Ag₂As₂S₃Te₂Se (space group Cm) by PBE+rVV10L (remark: doubtful: it includes the strain energy of another functional's geometry) => energy of mixing from Ag2As2S3Te3 and Ag2As2S3Se3 in the Cm structure -2.413 meV/atom